First-principles data

* tetragonal Pr2Ni2In(001) [P4/mbm, #127], slab: large: r2SCAN C adsorption energy (r2SCAN) 2.24 eV, O adsorption energy (r2SCAN) -2.54 eV, E_ads(C) − E_ads(O) (r2SCAN) 4.78 eV
* Mn4FeGa [Cmmm], (100) surface, slab: large: r2SCAN C adsorption energy (r2SCAN) 1.05 eV, O adsorption energy (r2SCAN) -1.64 eV, E_ads(C) − E_ads(O) (r2SCAN) 2.69 eV
* tetragonal FePd8(301) [I4/mmm, #139]: r2SCAN C adsorption energy (r2SCAN) 2.705 eV, *CH3 adsorption energy ΔE from r2SCAN 0.67 eV, E_ads(C) − E_ads(CH3) (r²SCAN) 2.04 eV
* Fe2CoAl [F-43m], (110) surface, slab: large: r2SCAN C adsorption energy (r2SCAN) 1.53 eV, O adsorption energy (r2SCAN) -1.27 eV, E_ads(C) − E_ads(O) (r2SCAN) 2.791 eV
* Cu3Au-type PtCu3(111): r2SCAN C adsorption energy (r2SCAN) 3.245 eV, *CH3 adsorption energy ΔE from r2SCAN 0.52 eV, E_ads(C) − E_ads(CH3) (r²SCAN) 2.73 eV
* tetragonal NiPd3S4 [P4_2/m, #84]: r2SCAN C adsorption energy (r2SCAN) 3.243 eV, E_ads(C) − E_ads(CH3) (r²SCAN) 2.78 eV
* tetragonal Y3Pd12Bi(001) [P4/mmm, #123]: r2SCAN C adsorption energy (r2SCAN) 1.204 eV, *CH3 adsorption energy ΔE from r2SCAN 0.76 eV, E_ads(C) − E_ads(CH3) (r²SCAN) 0.44 eV
* hexagonal YRh3 [P6_3/mmc, #194]: r2SCAN C adsorption energy (r2SCAN) 1.45 eV
* hexagonal LaPd2Ga3(10-10) [P6/mmm, #191]: r2SCAN C adsorption energy (r2SCAN) 2.694 eV, *CH3 adsorption energy ΔE from r2SCAN 0.43 eV, E_ads(C) − E_ads(CH3) (r²SCAN) 2.26 eV
* orthorhombic Pr3Ni4As4(001) [Immm, #71], slab: large: r2SCAN C adsorption energy (r2SCAN) 2.653 eV
* orthorhombic Pt2Cu7(001) [Cmcm, #63]: r2SCAN C adsorption energy (r2SCAN) 3.154 eV, *CH3 adsorption energy ΔE from r2SCAN 0.70 eV, E_ads(C) − E_ads(CH3) (r²SCAN) 2.45 eV
* tetragonal MnCoAl2(102) [P4/mmm, #123]: r2SCAN C adsorption energy (r2SCAN) 2.518 eV, *CH3 adsorption energy ΔE from r2SCAN 0.36 eV, E_ads(C) − E_ads(CH3) (r²SCAN) 2.16 eV
* MgRh2Ge [Fm-3m], (110) surface: r2SCAN C adsorption energy (r2SCAN) 2.255 eV, *CH3 adsorption energy ΔE from r2SCAN 0.61 eV, E_ads(C) − E_ads(CH3) (r²SCAN) 1.65 eV
* trigonal Fe4AlGe(11-20) [P3m1, #156], slab: large: r2SCAN C adsorption energy (r2SCAN) 2.06 eV, O adsorption energy (r2SCAN) -0.99 eV, E_ads(C) − E_ads(O) (r2SCAN) 3.046 eV
* pyrite-type nickel diphosphide(100), slab: large: r2SCAN C adsorption energy (r2SCAN) 3.44 eV